Within PBE, β-Ta (space group P4₂/mnm, no. 136) ((001) in-plane biaxial strain of +1%, no out-of-plane cell relaxation) is found to have a DOS within ~0.4 eV of EF of 0.888 states/eV per atom, a strain energy per atom of 4.805 meV/atom and a ⟨σ∥⟩ (tension positive) of 4.147 GPa.
ordered TaMoGe₁.₅Si₂.₅ (space group Amm2, no. 38) (in the V₂Mo₂Ge₃Si₅ lattice) was studied in PBEsol, where its DOS within ~0.4 eV of EF equals 0.266 states/eV per atom.
Al₂ZnCuBe₂ (space group Pm, no. 6) was studied in RPBE, where its DOS within ~0.4 eV of EF equals 0.246 states/eV per atom.
Pb₃Si₄Ge₇ (space group Cm, no. 8) was studied in PBEsol, where its DOS within ~0.4 eV of EF equals 0.122 states/eV per atom.
VTi₅O₁₀ (space group Amm2, no. 38) was studied in r2SCAN, where its DOS within ~0.4 eV of EF equals 0.456 states/eV per atom, its spin polarization around the Fermi energy equals 86.98 % and its highest spin magnetic moment among all atomic sites equals 1.653 Bohr magnetons.
Within PBE, ordered Hf₀.₅Zr₀.₅NbO₄ (space group P422, no. 89) is found to have a DOS within ~0.4 eV of EF of 0.537 states/eV per atom.
MoNbTi₂S₈ (space group C2/m, no. 12) was studied in GFN1-xTB (tight binding), where its DOS within ~0.4 eV of EF equals 0.929 states/eV per atom.
antiperovskite GaFe₃C (magnetic ordering: ferromagnetic) was studied in LDA, where its DOS within ~0.4 eV of EF equals 0.955 states/eV per atom, its spin polarization around the Fermi energy equals -40.55 % and its highest spin magnetic moment among all atomic sites equals 1.149 Bohr magnetons.